At the r²SCAN with HSE06 band edges level, Mg at the Al position in topaz-type Al₂GeO₄F₂ (remark: further charges may be stable) shows a (-/0) CTL above the VBM of 1.93 eV and a (-/0) CTL below the CBM of 4.54 eV.
At the r²SCAN with HSE06 band edges level, Al at the Zn position in cubic ordered Mg₀.₂₅Zn₀.₇₅Se (space group P4̄3m) shows a (0/+) CTL above the VBM of 2.61 eV and a (0/+) CTL below the CBM of 0.03 eV.
At the r²SCAN with HSE06 band edges level, vanadium at the Ta position in monoclinic rubidium tantalate (crystallographic site 4i, (x, y, z) = (0.26, 0, 0.7)) (remark: further charges may be stable) shows a (+/3+) CTL above the VBM of 0.91 eV, a (+/3+) CTL below the CBM of 4.22 eV, a (0/+) CTL above the VBM of 1.01 eV, a (0/+) CTL below the CBM of 4.12 eV, a (-/0) CTL above the VBM of 3.10 eV and a (-/0) CTL below the CBM of 2.03 eV.
At the r²SCAN with HSE06 band edges level, Hf on Sc's site in Sc2(SeO3)3 (space group P63/m) shows a (-/+) CTL above the VBM of 4.02 eV and a (-/+) CTL below the CBM of 1.69 eV.